formula	symmetry	case	method	remark	result	experimental value
diamond cubic silicon	-	Cr_i defect, net spin moment: 5 μB for charge +1, 4 μB for charge 0	DD-r²SCAN	-	transition level above valence band (+1/0) 1.07 eV; transition level below conduction band (+1/0) 0.08 eV	Si (Fd-3m): defect level above the valence band 0.95 eV (for Cr, donor (0/+), interstitial), defect level below the conduction band 0.22 eV (for Cr, donor, 0/+, interstitial)
reaction Al(CH3CH(CH2)CH3)2(acac)* → Al(CH3CH(CH2)CH3)(acac)* + CH3CH(CH2)CH3* on Al-terminated θ-CuAl2(001)	-	acac: acetylacetonate	RPBE//rev-vdW-DF2	the saddle has no imaginary mode on a rigid slab	activation barrier from the adsorbed reactant 0.79 eV; energy of the transition state relative to the gas-phase reactant 0.88 eV	-
gaseous TiCl(OH)3⁻	-	doublet, anion of: chlorotrihydroxotitanium	ωB97X-D3(BJ)	-	zero-point energy 1.074 eV; lowest harmonic wavenumber 90 cm-1; highest harmonic wavenumber 3921 cm-1	-
amorphous In-Ga-Zn oxide (In:Ga:Zn = 1:3:6)	-	Zn atom (bonded to 4 O; 3.68 Å from the defect) at an O vacancy (charge +2; the missing O was bonded to 1 Ga and 3 Zn; nearest metals Zn at 2.1 Å, Ga at 2.3 Å, Zn at 2.5 Å, Zn at 2.6 Å and Zn at 3.1 Å)	DFT (r2SCAN)	such values missed their lab check; a learned potential made the glass; includes a lasting rearrangement of the glass	quadrupole coupling C_Q of ⁶⁷Zn 36.6 MHz; field-gradient asymmetry η 0.26	-
amorphous InGaZnO4 of low density (4.75 g/cm³)	-	In atom (bonded to 6 O at 2.10 to 2.65 Å), defect-free, quenched sample 2	HSE06 on r²SCAN geometries	such values missed their lab check, which had only other elements; a learned potential made the glass	quadrupole coupling C_Q of ¹¹⁵In 317 MHz	-
Ta(CH3C(CH2)CH3)I4* on Al-terminated Al3Ta(110)	-	-	rev-vdW-DF2	-	net Bader charge on the adsorbate -2.51 e; work function change on adsorption (one adsorbate per 1.4 nm²) 1.05 eV; highest harmonic wavenumber of the adsorbate 3003 cm-1	-
cubic Y2O3	Ia-3	vacancy of O, charge -1, spin 1/2, about C1 symmetry, nucleus: O with 4 Y at 2.21 to 2.33 Å, 2.33 Å from the atom with the most spin	hybrid DFT (HSE06)	-	net p spin on the atom (in its PAW sphere) 0.009 electrons	-
Cl⁺ fragment ion production via e⁻ + TaCl2Br3 → TaClBr3 + Cl⁺ + 2e⁻ in the gas phase	-	-	r²SCAN-D4//ωB97X-D3(BJ)	not checked against measurements	thermochemical threshold energy at 0 K 16.72 eV	-